At the r²SCAN level, Y2PdZn3Al4 (P-4m2, No. 115) shows a free-carrier plasma energy without interband screening of 5.09 eV, an energy of the lowest plasmon mode of 13.94 eV, a −Re(ε)/Im(ε) at a wavelength of 633 nm of 0.01, a solar-weighted absorptance of an optically thick sample of 40 %, a VLT (10 nm film) of 24 % and a hyperbolic spectral bandwidth Δ(ħω) of 0.00 eV.

At the r²SCAN level, YNi2Cu4 (I4/mmm, No. 139) shows a C11 of 194 GPa, a C12 of 143 GPa, a C13 of 87.9 GPa, a C33 of 257 GPa, a C44 of 48.5 GPa and a C66 of 68.6 GPa.

At the r²SCAN level, BaCuZn (P-6m2, No. 187) shows a B_0 of 36 GPa.

At the r²SCAN level, Ba3Ag2In3 (Cmcm, No. 63) shows a main component V_zz of the EFG tensor at Ag of 8.61 ×10²¹ V/m² and an EFG asymmetry (Ag) of 0.05.

According to r²SCAN, Fe5Pt (Cmmm) has a product of resistivity and electron mean free path along the least favourable axis of 11.3 ×10⁻¹⁶ Ω m² and a charge-current spin polarization P_j of 60 %.

At the r²SCAN level, Au3Zn8 (C2/m, No. 12) (remark: metallic, and in good metals electrons carry most of the heat) shows a B/G of 3.00, a longitudinal wave speed c_L of 3.90 km/s, a transverse wave speed c_T of 1.87 km/s, a Debye velocity of 2.11 km/s, a Debye temperature T_D of 255 K and a glass limit of κ_lat of 0.70 W/m-K.

According to r2SCAN + spin-orbit coupling, Fe2GeP (P21/c, No. 14) has an anisotropy constant K of 0.27 MJ/m³ and an E_MAE of 0.042 meV per magnetic atom.

At the r²SCAN level, Bi12SnO20 (I23, No. 197) shows a Sn 5p orbital occupancy per atom of 1.0, a VBM-referenced center of mass of the occupied Sn 5p partial DOS of -3.45 eV, an O 2p orbital occupancy per atom of 5.0 and a VBM-referenced center of mass of the occupied O 2p partial DOS of -2.32 eV.

According to r2SCAN shifted to the HSE06 gap, LaCrO4F (C2/m, No. 12) has a long-wavelength refractive index of 1.90, an optical dielectric constant of 3.62, a 589 nm refractive index of 1.97, a long-wavelength refractive-index anisotropy of 0.099, a double refraction for 589 nm light of 0.111 and an Abbe coefficient of 19.

At the r²SCAN level, Pr5Si3N9 (Cmce, No. 64) shows an energy separation between the two highest valence bands of 0.00 eV.

According to r2SCAN + spin-orbit coupling, CaLa3Fe (Pm-3m, No. 221) has an orbital moment of Fe for a-axis magnetisation of 0.032 μB.

According to r2SCAN+rVV10, Ba2MgTe3 (Pnma) has a distance between the nearest magnesium and tellurium atoms of 2.76 angstrom and a distance between the nearest barium and tellurium atoms of 3.44 angstrom.